Calculated properties

Calculations on a surface Hf atom (bonded to 4 O and 2 F, and to As of the adsorbate; 1.0 Å below the adsorbate-free surface's top heavy atom) beside intact adsorbed AsH3 on fluorinated monoclinic HfO2(001), with 7.6 bridging F per nm² (coverage 0.95 per nm²) with r²SCAN ΔSCF on r²SCAN+rVV10 geometries (remark: its lab check passed, but had no case like this; one of several forms of this termination; the surface is metastable, as it has a lower form; its calibration, in a metal, may not carry over; less sure for a transition metal in a compound) yield a Hf 4f7/2 BE (vs. E_vac of the adsorbate-free surface, one-point calibration to experiment) of 22.58 eV. Calculations on a Hf atom (bonded to 4 N, and to F of the surface) of intact adsorbed Hf(NEtMe)4 on F-terminated α-cristobalite SiO₂(101) (4.9 F/nm²) (coverage = 0.61/nm2) with PBEsol ΔSCF on r²SCAN+rVV10 geometries (remark: its lab check passed, but had no case like this; its calibration, in a metal, may not carry over; less sure for a transition metal in a compound) yield a Hf 4f7/2 BE (vs. E_vac of the adsorbate-free surface, one-point calibration to experiment) of 20.98 eV. With RPBE ΔSCF on r²SCAN+rVV10 geometries, we obtain for a Hf atom (in C13H17HfO; bonded to O and 10 C, and to O of the surface) of reacted Hf(MeCp)2Me(OMe) (split into C13H17HfO (on O) and CH3 (on Ru)) on Ru(0001) surface with a 1/4 ML p(2×2) oxygen adlayer in hcp hollow sites (coverage = 0.57/nm2) (remark: its lab check passed, but had no case like this; its calibration, in a metal, may not carry over; other products may be lower; less sure for a transition metal in a compound) a binding energy of the Hf 4f7/2 photoemission line (zero at the Fermi level, calibrated using one measured line) of 15.96 eV. Calculations on a Hf atom (bonded to 4 N, and to 2 Al of the surface) of intact adsorbed Hf(NEtMe)4 on pristine Al(111) (coverage = 0.69/nm2) with r²SCAN ΔSCF on r²SCAN+rVV10 geometries (remark: its lab check passed, but had no case like this; its calibration, in a metal, may not carry over; less sure for a transition metal in a compound) yield a binding energy of the Hf 4f7/2 photoemission line (zero at the Fermi level, calibrated using one measured line) of 15.92 eV. With HSE06 ΔSCF on r²SCAN+rVV10 geometries, we obtain for a Hf atom (in C11H13Hf; bonded to 11 C, and to F of the surface) of reacted HfCp2Me2 (split into C11H13FHf (with F from the slab, with no bond to the surface) and CH3 (on Si)) on β-Si₃N₄(0001) slab with 6.0 F and 6.0 NH per nm² on its surface (coverage = 0.67/nm2) (remark: its lab check passed, but had no case like this; its calibration, in a metal, may not carry over; other products may be lower; less sure for a transition metal in a compound) a Hf 4f7/2 BE (vs. E_vac of the adsorbate-free surface, one-point calibration to experiment) of 21.31 eV. With HSE06 ΔSCF on r²SCAN+rVV10 geometries, we obtain for a Hf atom (in C6H16HfN2; bonded to 2 N, and to 4 O of the surface) of the adsorbed product of the step O-H* + O-Hf(NEtMe)3* → (O)2Hf(NEtMe)2* + HNEtMe (earlier: Hf(NEtMe)4 binds at O-H and loses NEtMe as HNEtMe) on hydroxylated m-ZrO₂(-111) at a bridging OH coverage of 4.5 nm⁻² (coverage = 0.75/nm2) (remark: its lab check passed, but had no case like this; its calibration, in a metal, may not carry over; the product may have lower forms; less sure for a transition metal in a compound) a Hf 4f7/2 BE (vs. E_vac of the adsorbate-free surface, one-point calibration to experiment) of 19.88 eV. With PBEsol ΔSCF on r²SCAN+rVV10 geometries, we obtain for a Hf atom (in C11H24HfN3, which has no bond to the surface; bonded to 3 N and 5 C) of reacted HfCp(NMe2)3 (turned into C11H24HfN3 (with H from the slab, with no bond to the surface)) on (111) face of TiN with a full O adlayer, one-third H-capped, occupying the positions of the missing next N layer (coverage = 0.62/nm2) (remark: its lab check passed, but had no case like this; an idealized termination; its calibration, in a metal, may not carry over; other products may be lower; a charge-transfer final state, so the main line may lie higher; less sure for a transition metal in a compound) a binding energy of the Hf 4f7/2 photoemission line (zero at the Fermi level, calibrated using one measured line) of 16.33 eV. With HSE06 ΔSCF on r²SCAN+rVV10 geometries, we obtain for a Hf atom (in C6H18HfN3; bonded to 3 N, and to 3 O of the surface) of reacted Hf(NMe2)4 (split into C6H18HfN3 (on O and Ti) and C2H6N (on Ti)) on clean rutile TiO₂(110) (coverage = 0.87/nm2) (remark: its lab check passed, but had no case like this; its calibration, in a metal, may not carry over; other products may be lower; less sure for a transition metal in a compound) a Hf 4f7/2 BE (vs. E_vac of the adsorbate-free surface, one-point calibration to experiment) of 22.09 eV. Calculations on a Hf atom (bonded to 4 Cl, and to 2 O of the surface) of intact adsorbed HfCl4 on hydroxylated hexagonal La₂O₃(0001) surface at a coverage of 10.0 OH nm⁻² (coverage = 0.83/nm2) with HSE06 ΔSCF on r²SCAN+rVV10 geometries (remark: its lab check passed, but had no case like this; one of several forms of this termination; the surface is metastable, as it has a lower form; its calibration, in a metal, may not carry over; a bond of the surface opens; a little less sure, as it converged slowly; less sure for a transition metal in a compound) yield a Hf 4f7/2 BE (vs. E_vac of the adsorbate-free surface, one-point calibration to experiment) of 20.29 eV. Calculations on a Hf atom (in C13H17HfO; bonded to O and 10 C, and to O of the surface) of reacted Hf(MeCp)2Me(OMe) (split into C13H17HfO (on O) and CH3 (on Cu)) on bare Cu2O(111) (coverage 0.81 per nm²) with r²SCAN ΔSCF on r²SCAN+rVV10 geometries (remark: its lab check passed, but had no case like this; another termination may be more stable; the surface is metastable, as it has a lower form; includes a rearrangement of the slab; its calibration, in a metal, may not carry over; other products may be lower; less sure, as electrons probably drifted into a level that the hole pulls down; less sure for a transition metal in a compound) yield a Hf 4f7/2 BE (vs. E_vac of the adsorbate-free surface, one-point calibration to experiment) of 21.50 eV.